Computed values

* monoclinic ZrO2 (P21/c), N on O's site next to Ti on Zr's site, charge 0, spin 1/2, on the O site with 3 Zr at a mean 2.09 Å, about C1 symmetry, nucleus: Zr with 6 O at 2.05 to 2.25 Å and 1 N at 2.18 Å, 2.18 Å from the atom with the most spin: r²SCAN on HSE06 geometries (remark: hardly checked against measurements for such a metal; this charge is never the stable one; the isotropic part lacks core polarization; in a test radical the isotropic part was over 25% off the all-electron value) ⁹¹Zr anisotropic hyperfine coupling constant b (A∥ = a + 2b) -1.31 MHz
* HfO4Zr (Pc, #7), N–Ti defect pair (N_O–Ti_Hf), polar orthorhombic phase, Hf and Zr in alternate (001) planes, charge 0, spin 1/2, on the O site with 2 Hf and 1 Zr at a mean 2.11 Å, about C1 symmetry, nucleus: Zr with 6 O at 2.02 to 2.27 Å and 1 N at 2.29 Å, 2.29 Å from the atom with the most spin: HSE06 hybrid DFT (remark: hardly checked against measurements for such a metal; this charge is never the stable one; the isotropic part lacks core polarization) ⁹¹Zr anisotropic hyperfine coupling constant b (A∥ = a + 2b) -0.57 MHz